DFT results

| compound | symmetry | functional | K$_0$ [GPa] |
|---|---|---|---|
| Ra$_3$BaF$_8$ | Pm$\bar{3}$m | HSE06 | 54 |
| NaAuC2 | P4/mmm | PET-OMat-S (machine-learned potential) | 49 |
| Pt$_3$PdSe$_8$ | R$\bar{3}$ | PBEsol | 123 |
| PtCuSb | Cmce | MACE-MPA-0 (machine-learned potential) | 105 |